{"compound": "Hf2FePt", "space_group": "P4/mmm", "method": "r2SCAN", "remark": "metallic, and in good metals electrons carry most of the heat", "bulk over shear modulus": 3.03, "longitudinal sound speed [km/s]": 4.06, "transverse sound speed [km/s]": 1.95, "mean sound speed [km/s]": 2.19, "Debye temperature [K]": 253, "minimum lattice thermal conductivity [W/(m K)]": 0.67}
{"compound": "ZrV2Ru3", "space_group": "P4/mmm", "method": "r2SCAN", "states at the Fermi level [per eV per atom]": 0.77}
{"compound": "CePtGa3", "space_group": "#107", "method": "r2SCAN", "mean Bader charge (Ce) [e]": 1.56, "mean Bader charge (Pt) [e]": -1.53, "mean Bader charge (Ga) [e]": -0.01}
{"compound": "C11H9Cl2N3O4", "space_group": "P-1", "method": "r²SCAN+rVV10", "energy above hull [meV/atom]": 314, "cohesive energy [eV/atom]": 4.92, "density [g/cm³]": 1.72}
{"compound": "La2RhZn7", "space_group": "#115", "method": "r2SCAN", "reflectance (450 nm) [%]": 56, "reflectance (550 nm) [%]": 58, "reflectance (633 nm) [%]": 65, "reflectance (650 nm) [%]": 66}
{"compound": "RbPuSiS4", "space_group": "#2", "method": "r²SCAN+rVV10", "effective density of valence states at 300 K [per cm³]": 1.1e+21, "distance to the next valence band of its spin [eV]": 0.00, "distance to the valence top of the other spin [eV]": 1.08}
{"compound": "Hg2PdNpO6", "space_group": "#12", "method": "r2SCAN", "energy above hull [meV/atom]": 32, "cohesive energy [eV/atom]": 4.08, "density [g/cm³]": 10.06, "formation energy with spin-orbit coupling [eV/atom]": -1.462}
{"compound": "SrLaAgTe2Se", "space_group": "Cmcm", "method": "r²SCAN+rVV10", "distance to the next valence band [eV]": 0.03}
{"compound": "RbKCuBr4", "space_group": "#11", "method": "r²SCAN+U+rVV10", "net moment [μB/atom]": 0.0}
{"compound": "ordered Ta0.5Nb0.5Zn", "space_group": "#123", "method": "r2SCAN", "plasma frequency [eV]": 5.65, "rms Fermi velocity [×10⁵ m/s]": 6.88, "resistivity times mean free path [×10⁻¹⁶ Ω m²]": 11.0, "lowest plasma frequency [eV]": 3.50, "highest plasma frequency [eV]": 6.47, "resistivity times mean free path along best axis [×10⁻¹⁶ Ω m²]": 8.65}
{"compound": "LiMgMoCl6", "space_group": "#163", "method": "r²SCAN+U", "nearest neighbours (Mo–Cl) [Å]": 2.48, "nearest neighbours (Mg–Cl) [Å]": 2.50, "nearest neighbours (Li–Cl) [Å]": 2.65}
{"compound": "Zr2Ni2Cu", "space_group": "#71", "method": "r2SCAN", "volume [Å³/atom]": 15}
{"compound": "PrDyO2(OH)2", "space_group": "#6", "method": "r²SCAN shifted to the HSE06 gap", "refractive index at long wavelengths": 1.85, "electronic permittivity": 3.43, "refractive index at 589 nm": 1.88, "birefringence at long wavelengths": 0.045, "birefringence at 589 nm": 0.047, "Abbe number": 47}
{"compound": "Rb3Tl3CuCl8", "space_group": "#12", "method": "r²SCAN+U+rVV10", "energy of formation [eV/atom]": -1.4}
{"compound": "InCr3VTe8", "space_group": "#160", "method": "r²SCAN+rVV10", "magnetisation [T]": 0.32, "spin polarisation at Fermi level [%]": 90}
{"compound": "MoFe4Al3", "space_group": "#123", "method": "r2SCAN", "states at the Fermi level [per eV per atom]": 0.56}